* rupture of the Ge–N bond of GeF3-NHGe(OH)3 (a molecular model of the oxidised surface of germanium nitride) by the OH⁻ anion in water, associative pathway, 3 additional explicit waters, etchant concentration 1 mol/L: r2SCAN-D4/SMD//B3LYP-D4 (remark: this method missed its lab check) Gibbs energy at 25 °C of the fifth transition state, in which the germanium–nitrogen bond breaks, measured from the separate reactants -109.6 kJ mol⁻¹, relative Gibbs energy of the post-reaction complex (25 °C, separated reactants as zero) -133.0 kJ mol⁻¹
* Mo(CO)6 on the Ti-ended clean TiN(111) slab, molecular adsorption, coverage 1.08 nm⁻²: r2SCAN+rVV10 (remark: the slab's magnetism is unchecked; the slab's magnetism is probably much exaggerated) q_ads (Bader, net) -6.19 e, change in surface work function due to the adsorbate 0.50 eV
* SiHCl3* → SiCl3* + H* on Si-terminated PtSi(011) (b < a < c) with 17.7 Pt nm⁻² preadsorbed, cell cross-section 1.58 nm^2: RPBE//rev-vdW-DF2 (remark: an adsorbed state may be short-lived; it may split as it lands; the saddle is mainly another motion than the bond's breaking; the reactant is unbound in this method, so this means little) energy barrier for the surface reaction from the adsorbed initial state 0.03 eV
* adsorbed atomic H on Si-terminated TaSi2(10-12) precovered with N(CH3)2 at 3.9 × 10¹⁴ cm⁻², cell cross-section 1.53 nm^2: r2SCAN+rVV10//rev-vdW-DF2 (remark: the same calculation in rev-vdW-DF2 missed its lab check on clean surfaces; the surface itself rearranges) E_f [reference species: H2(g)] -0.42 eV, change in adsorbate binding energy from the clean surface (positive = weakened, negative = strengthened) 0.04 eV
* monoclinic zirconium(IV) oxide (P21/c), niobium atom occupying a zirconium lattice site, spin magnetic moments of 0 and 1 μB in charge states +1 and 0, respectively: HISS (remark: such barriers missed their lab check, and real ones can be far lower) classical electron capture barrier at charge +1 from the configuration coordinate diagram 0.23 eV, Marcus barrier for electron capture in charge state +1 0.22 eV
* orthorhombic NiSi (nickel monosilicide) (Pnma), indium atoms randomly occupying silicon lattice sites, 12.0 defects per 100 lattice sites, i.e. 24% of the Si sublattice: r2SCAN on PBEsol geometries (remark: a cell changed shape, which a film might not allow) approximate Ni share of the projected DOS at the Fermi level 79 %, approximate Si share of the projected DOS at the Fermi level 13 %, approximate In share of the projected DOS at the Fermi level 9 %
* amorphous oxide with a metal composition of In:Ga:Zn = 3:1:2, O atom (bonded to 2 In and 1 Zn; 3.94 Å from the defect) at an O vacancy (charge +2; the missing O was bonded to 1 In, 2 Ga and 1 Zn; nearest metals Zn at 2.2 Å, Ga at 2.3 Å, Ga at 2.4 Å, In at 2.5 Å and Zn at 3.4 Å): HSE06 on r2SCAN geometries (remark: such values missed their lab check; a learned potential made the glass) ¹⁷O quadrupolar coupling constant C_Q 4.31 MHz
* bare MgO(100) surface, one impact of a neutral 5 eV H atom, perpendicular impact aimed 1.09 Å off a top O and 1.11 Å off a top Mg, slab held at 0 K, depths counted downward from the highest host atom, negative above it: r2SCAN molecular dynamics (remark: the total energy wasn't well conserved; one trajectory, not a mean) potential energy gain after 0.3 fs -0.05 eV, potential energy gain after 2.3 fs -0.13 eV, potential energy gain after 4.3 fs -0.21 eV, potential energy gain after 6.3 fs 0.16 eV, potential energy gain after 8.6 fs 1.95 eV, potential energy gain after 11.4 fs 3.20 eV
* zinc-blende Si0.5Ge0.5 (F-43m), selenium atom occupying a silicon lattice site, an ordered alloy, charge +1, spin 1/2, about Td symmetry, nucleus: Ge with 4 Si at 2.40 Å, 3.78 Å from the atom with the most spin, mean of 12 alike: HSE06 N↑ − N↓ in the atom's Voronoi cell 0.009 electrons, s-orbital spin population in the atom's PAW sphere 0.002 electrons, atomic p spin population ρ_p (PAW sphere) 0.002 electrons, N_d↑ − N_d↓ in the atom's PAW sphere 0.001 electrons
* GaAl3P4 (P-43m), Be on Al's site, an ordered alloy: DD-RSH-CAM Be–P nearest-neighbour bond length for charge -1 2.22 angstrom, displacement of Be from the lattice site in charge state -1 0.00 angstrom
* amorphous In-Zn mixed oxide with a molar In-to-Zn ratio of 5:1, In atom (with a share of the trapped electrons; neighbours O at 2.15, 2.31 and 2.47 Å; nearest metal In at 2.91 Å; 2.2 Å from the defect) at an O vacancy holding one H (charge -1; as H on metal; the missing O was bonded to 4 In; nearest metals In at 2.0 Å, In at 2.2 Å, In at 2.3 Å, In at 2.4 Å and Zn at 3.3 Å): HSE06 on r2SCAN geometries (remark: such values missed their lab check, which had only other elements; a learned potential made the glass; it may ionize in a larger cell; metals trap two of the electrons, and in HSE06 such forms are almost never as stable as charge +1) indium-115 quadrupolar coupling C_Q -365 MHz, asymmetry η_Q of the quadrupole coupling tensor 0.54
* reaction TaCp(NH)* → Ta(NH)* + (Cp)* on N-terminated ε-TaN(10-11): RPBE//rev-vdW-DF2 (remark: this method puts whole depositions too far uphill) reaction energy with each species adsorbed separately 1.29 eV